Calculated properties

Task: estimate the r2SCAN result for an O atom (bonded to 4 Zn; 3.86 Å from the defect) at an O vacancy holding one H (charge +1; as H on metal; the missing O was bonded to 1 In, 1 Ga and 2 Zn; nearest metals Zn at 1.8 Å, Zn at 1.9 Å, In at 2.2 Å, Ga at 2.3 Å and Zn at 3.4 Å) in amorphous In-Ga-Zn oxide (In:Ga:Zn = 2:1:3) (remark: such values missed their lab check; a learned potential made the glass).
Answer: ¹⁷O C_Q 4.17 MHz and quadrupole asymmetry parameter η 0.45

Q: What does r2SCAN give for Si diffusion along the Σ5(310)[001] STGB in fcc Rh (remark: this method missed its lab check; may depend on the cell's width)?
A: The E_m of the Si interstitial/interstitialcy along [001] is 1.54 eV and the E_m of the Si interstitial/interstitialcy along [1-30] is 1.86 eV.

Q: What does r2SCAN give for Cu on Si's site in 3C-SiC (space group F-43m) (net spin 2 μB at charge +1 and 3 μB at charge 0) (remark: the spin is unsure; such values missed their lab check)?
A: The PL band width W(0 K) for electron capture by the +1 state is 0.27 eV.

Task: estimate the r2SCAN+rVV10 result for the band of the bend of CH bonded to two C and Ta (the lower in wavenumber of 2 such; one mode per cell) at the reacting site after the step RuCp2 → Ru(C5H5)* + C5H5* on clean Ta(110) (1.2 nm² supercell) (remark: not checked against measurements; the product may have lower forms).
Answer: infrared intensity I_⊥ (per cell, field perpendicular to the surface plane) 1.0 km/mol

Task: estimate the r2SCAN result for Na diffusion by exchange with a vacancy in AlCTa2 (space group P6_3/mmc) (occupying the Al lattice site, associated with a missing Al atom).
Answer: magnetic moment of Na in the lowest-energy state 0 μB, ΔV_rel (ground state) 5.5 Å^3, shortest Na-Ta distance in the lowest-energy state 2.90 Å and shortest Na-Al distance in the lowest-energy state 3.05 Å

Task: estimate the r2SCAN on r2SCAN+rVV10 geometries result for an unsupported 8-cation-layer (101) slab cleaved from ferroelectric o-Hf0.5Zr0.5O2 (Pca21) (1 HF adsorbed for every 37 Å² of each face, alternately stacked Hf and Zr planes, polar direction parallel to c) (remark: not checked against measurements).
Answer: bulk energy of the parent phase with respect to monoclinic P21/c bulk 54.6 meV per cation

Task: estimate the PBEsol result for the Pd3Si-terminated Fe2P-type Pd2Si(0001) / 7.4 F atoms per nm² / Pd3Si2-terminated Fe2P-type Pd2Si(0001) junction (listed from the bottom up, close-packed rows parallel, the two leads twinned) (remark: the same calculation in r2SCAN missed its lab check; an idealized interface; the parted faces rebuild; a lower structure may exist).
Answer: smallest work of separation among the possible fracture planes 1.69 J/m2

Task: estimate the rev-vdW-DF2 result for a bilayer of SnSSe (Se-Sn-S from the bottom) on ZrSe2 in AbC BaC stacking (sites labeled bottom to top, uppercase for anions and lowercase for cations, strained to the same lattice parameter) (remark: not checked against measurements).
Answer: electrostatic potential of the top vacuum region relative to the bottom one -385.7 mV, rigid-layer shear mode frequency 11.9 cm^-1 and out-of-plane rigid-layer mode frequency 30.5 cm^-1

Q: What does r2SCAN+rVV10 give for the reaction N-H* + N-Si(NH2)3* → (N)2Si(NH2)2* + NH3 (condensation; following N-H* + SiCl4 → N-SiCl3* + HCl and then N-SiCl3* + NH3 → N-SiCl2(NH2)* + HCl and then N-SiCl2(NH2)* + NH3 → N-SiCl(NH2)2* + HCl and then N-SiCl(NH2)2* + NH3 → N-Si(NH2)3* + HCl; the grafted Si is bonded to one NH of the surface) on β-Si3N4(0001) functionalized with 6.0 NH2 and 6.0 NH per square nanometer (1.50 nm² surface cell)?
A: The slab HOMO energy vs. vacuum before reaction is -4.33 eV, the energy of the slab's lowest unoccupied state relative to the vacuum level before reaction is -0.69 eV and the change in the slab's outward dipole per supercell on going from the initial surface to the saddle point is 0.40 e Å.

Task: estimate the HISS result for silicon dangling bond with two N neighbors and one O neighbor, near the interface between Si(001) and Si4O5N2 (1.9 Å into the amorphous Si4O5N2 from interface 1, total charge 0, reaction: Si-Cl + H2O → Si-OH + HCl) (remark: one path at one site in one model; not checked against measurements).
Answer: relative energy of the initial configuration (zero: neutral passivated defect alone + gaseous H2O) -0.21 eV and ΔE of the final state (reference: passivated site alone at q = 0 and free H2O) -0.61 eV

Task: estimate the r2SCAN on r2SCAN+rVV10 geometries result for the reaction Si-H + HCl → Si-Cl + H2 of one molecule with one Si-H bond in silicon-rich hydrogenated amorphous silicon nitride (SiN:H) with 13% H (modelled as Si52N56H16) (at one 1.48 Å bond picked as typical, with the attacked Si bonded to 1 H and 3 N, and the leaving H to 1 Si) (remark: barely checked against measurements; the glass is a bond-switching model; probably about 0.2 eV too low, to judge by coupled cluster on molecules).
Answer: transition state energy E_TS (referenced to the free gas and pristine glass) 1.62 eV and reaction barrier measured from the molecule's most stable state beside the bond 1.74 eV

Q: What does ωB97M-V/C-PCM//B3LYP-D4 give for Cd-Se bond breaking by OH⁻(aq) in CdSe modeled as a Cd(OH)(H2O)2-SeH cluster (reactants plus 3 explicit H2O, etchant conc. 1 M, hydrolysis route) (remark: this method missed its lab check; the metal has fewer neighbors than in many solids, so may react far more easily than its film; the metal may hold too few waters; ωB97M-V's barriers on metals are below measured ones)?
A: The overall free-energy barrier ΔG‡ (25 °C, largest climb from the reactants or any earlier minimum) is 72.0 kJ/mol and the log10 of the pseudo-first-order Eyring rate constant per bond in s⁻¹ at 25 °C and 1 mol/L etchant is 0.2.